tetragonal MgZn₂Rh₄Ti (P4/mmm, tetragonal), at the lattice parameters of TiRh₄Zn₂Al | GGA-PBEsol | phonon-limited basal-plane resistivity at 300 K 9.116 uOhm cm | phonon contribution to the c-axis resistivity at 300 K 9.166 uOhm cm | electron-phonon coupling constant λ 0.185 | electron MFP at 300 K 15.20 nm
tetragonal GaZn₂Rh₄Hf (P4/mmm, tetragonal) | r²SCAN | phonon-limited basal-plane resistivity at 300 K 8.094 uOhm cm | phonon contribution to the c-axis resistivity at 300 K 7.162 uOhm cm | electron-phonon coupling constant λ 0.090 | electron MFP at 300 K 34.38 nm
tetragonal PdCaN (P4/mmm, tetragonal) | r²SCAN | phonon-limited basal-plane resistivity at 300 K 54.18 uOhm cm | phonon contribution to the c-axis resistivity at 300 K 2.429 uOhm cm | electron-phonon coupling constant λ 0.159 | electron MFP at 300 K 16.90 nm
La2NiSi (R3m) | r²SCAN | phonon-limited basal-plane resistivity at 300 K 118.0 uOhm cm | phonon contribution to the c-axis resistivity at 300 K 140.3 uOhm cm | electron-phonon coupling constant λ 0.633 | electron MFP at 300 K 2.283 nm
trigonal PdTeSe (P3m1, trigonal) | GGA-PBEsol | phonon-limited basal-plane resistivity at 300 K 18.32 uOhm cm | phonon contribution to the c-axis resistivity at 300 K 23.84 uOhm cm | electron-phonon coupling constant λ 0.484 | electron MFP at 300 K 7.215 nm
hexagonal AlScB₄ (P6/mmm, hexagonal), m/n superlattice, m = 1, n = 1 | r²SCAN | phonon-limited basal-plane resistivity at 300 K 10.02 uOhm cm | phonon contribution to the c-axis resistivity at 300 K 5.207 uOhm cm | electron-phonon coupling constant λ 0.308 | electron MFP at 300 K 16.62 nm
trigonal Ga₂ZrHf₃C₂ (P3m1, trigonal) | r²SCAN | phonon-limited basal-plane resistivity at 300 K 15.29 uOhm cm | phonon contribution to the c-axis resistivity at 300 K 91.62 uOhm cm | electron-phonon coupling constant λ 0.301 | electron MFP at 300 K 9.134 nm
tetragonal Rh₃Cu (I4/mmm, tetragonal) | r²SCAN | phonon-limited basal-plane resistivity at 300 K 9.517 uOhm cm | phonon contribution to the c-axis resistivity at 300 K 27.68 uOhm cm | electron-phonon coupling constant λ 0.355 | electron MFP at 300 K 6.279 nm